First-principles data

Formula, Space group, Case, Theory, Remark, Result
Ag3SbS3, "P2_12_12_1, orthorhombic", -, r²SCAN, -, net moment 0.00 μB/atom
InCdSbTe, "R3m, rhombohedral", -, r2SCAN+rVV10, -, shear modulus 18 GPa; Young's modulus 47 GPa
Zn2HgSe3, "Cc, monoclinic", N atom occupying a Se lattice site, a hydrogen-like model (on r2SCAN+rVV10's band mass), a hydrogen-like estimate, "defect's acceptor level, above the valence-band top 0.04 eV; defect's deepest level, from the nearer band edge 0.04 eV"
Fe11O12, "P-1, triclinic", -, r2SCAN+U, -, shear modulus 68 GPa; Young's modulus 180 GPa